{"formula": "Ag2CuAlSe4", "sg": "I-4", "case": "neutral Se-on-Ag antisite (Se_{Ag}) (site 1 of 2), 32-atom cell", "xc": "r²SCAN+D3(BJ)-ATM", "density of states within about 0.4 eV of the Fermi level [states/eV per atom]": 0.553}
{"formula": "YSi2", "sg": "P6/mmm", "xc": "rMS-RPBEl", "density of states within about 0.4 eV of the Fermi level [states/eV per atom]": 0.514}
{"formula": "PdNi7", "sg": "Fm-3m", "xc": "hybrid DFT (HSE06)", "remark": "doubtful: the run may have ended in a false, metastable or unconverged electronic or spin state", "density of states within about 0.4 eV of the Fermi level [states/eV per atom]": 0.340, "spin polarisation near the Fermi level [%]": -48.46, "largest spin moment on one atom [μB]": 1.143}
{"formula": "ordered Ta0.5Nb0.5C", "sg": "R3m", "case": "neutral Nb monovacancy (V_{Nb}), 28-atom cell", "xc": "optB88-vdW", "density of states within about 0.4 eV of the Fermi level [states/eV per atom]": 0.271}
{"formula": "HfZr3V3N7", "sg": "R3m", "xc": "DFT-PBEsol", "density of states within about 0.4 eV of the Fermi level [states/eV per atom]": 0.590, "shear modulus (Hill average) [GPa]": 136.2, "Young's modulus (Hill average) [GPa]": 350.6, "elastic constant C11 [GPa]": 407.7, "elastic constant C12 [GPa]": 163.6, "elastic constant C13 [GPa]": 224.2}
{"formula": "Ba2MgAu4Si3", "sg": "P-4m2", "case": "neutral Mg-on-Si antisite (Mg_{Si}) (4-fold site), 40-atom cell", "xc": "HLE17", "density of states within about 0.4 eV of the Fermi level [states/eV per atom]": 0.443}
{"formula": "Y8CN3", "sg": "R-3m", "case": "Hf substituting for Y (next to 3 N), 1 in 32", "xc": "hybrid DFT (HSE06)", "density of states within about 0.4 eV of the Fermi level [states/eV per atom]": 0.512}
{"formula": "Ti2FeAl3", "sg": "P6_3/mmc", "case": "Mn substitutional on Fe (Mn_{Fe}), 25% Mn", "xc": "DFT-PBEsol", "remark": "doubtful", "density of states within about 0.4 eV of the Fermi level [states/eV per atom]": 0.974}
{"formula": "In4Bi3", "sg": "R-3", "case": "neutral Bi-on-In antisite (Bi_{In}) (site 1 of 3), 28-atom cell", "xc": "DFT (r2SCAN)", "density of states within about 0.4 eV of the Fermi level [states/eV per atom]": 0.464}
{"formula": "Ir2Si", "sg": "Pnma", "case": "Ni substitutional on Si (Ni_{Si}), 1 in 8", "xc": "DFT (r2SCAN)", "density of states within about 0.4 eV of the Fermi level [states/eV per atom]": 0.552}
{"formula": "Chevrel-phase YMo6S8", "case": "neutral Y interstitial (Y_{i}), 30-atom cell", "xc": "SOGGA", "remark": "doubtful: the average over energy may be far from the value at the Fermi level itself, and can even change the other way", "density of states within about 0.4 eV of the Fermi level [states/eV per atom]": 0.198}
{"formula": "FeIr6Ga5", "sg": "C2/m", "xc": "DFT-PBEsol", "density of states within about 0.4 eV of the Fermi level [states/eV per atom]": 0.624, "spin polarisation near the Fermi level [%]": -43.68, "largest spin moment on one atom [μB]": 3.122}
{"formula": "Ba3Sc2ZrO9", "sg": "P-3m1", "xc": "BEEF-vdW", "density of states within about 0.4 eV of the Fermi level [states/eV per atom]": 0.839}
{"formula": "La3Pt2CuIn3", "sg": "P31m", "xc": "DFT (r2SCAN)", "density of states within about 0.4 eV of the Fermi level [states/eV per atom]": 0.522}
{"formula": "Nb5Mo", "sg": "C2/m", "xc": "HSEsol", "density of states within about 0.4 eV of the Fermi level [states/eV per atom]": 0.998}
{"formula": "TaWS2Se2", "sg": "P3m1", "case": "neutral S-on-Se antisite (S_{Se}) (next to 3 W), 24-atom cell", "xc": "MS-B86bl", "density of states within about 0.4 eV of the Fermi level [states/eV per atom]": 0.348}
{"formula": "VMoSb4", "sg": "Cm", "case": "Bi substitutional on Sb (Bi_{Sb}) (next to 2 Mo, 3 Sb and 1 V), 1 in 24", "xc": "r²SCAN+SOC", "density of states within about 0.4 eV of the Fermi level [states/eV per atom]": 0.492}
{"formula": "Sc5Ru4Rh", "sg": "P4/mmm", "xc": "rMS-RPBEl", "density of states within about 0.4 eV of the Fermi level [states/eV per atom]": 0.763}
{"formula": "LaTi7Ni4", "sg": "Imm2", "case": "far pair", "xc": "optPBE-vdW", "density of states within about 0.4 eV of the Fermi level [states/eV per atom]": 1.509}
{"formula": "TiTaCo2", "sg": "P4/mmm", "case": "neutral Co monovacancy (V_{Co}), 32-atom cell", "xc": "DFT-PBEsol", "density of states within about 0.4 eV of the Fermi level [states/eV per atom]": 0.870}
{"formula": "FeAl2", "sg": "P4/mmm", "case": "Zn substitutional on Fe (Zn_{Fe}), 1 in 8", "xc": "DFT-PBEsol", "density of states within about 0.4 eV of the Fermi level [states/eV per atom]": 0.535, "spin polarisation near the Fermi level [%]": -16.73, "net spin moment of the cell [μB]": 2.476, "largest spin moment on one atom [μB]": 0.931}
{"formula": "Hf4BC3", "sg": "Pm-3m", "case": "neutral Hf interstitial (Hf_{i}), 32-atom cell", "xc": "DFT (r2SCAN)", "density of states within about 0.4 eV of the Fermi level [states/eV per atom]": 0.150}
{"formula": "Co5Pt6Ni", "sg": "Immm", "case": "neutral Pt vacancy (next to 7 Co, 1 Ni and 4 Pt), 36-atom cell", "xc": "DFT (r2SCAN)", "density of states within about 0.4 eV of the Fermi level [states/eV per atom]": 0.811, "spin polarisation near the Fermi level [%]": -59.02, "largest spin moment on one atom [μB]": 2.249}
{"formula": "SrMo2Si2C", "sg": "P4/mmm", "case": "O substitutional on C (O_{C}), 1 in 4", "xc": "DFT (r2SCAN)", "density of states within about 0.4 eV of the Fermi level [states/eV per atom]": 0.484}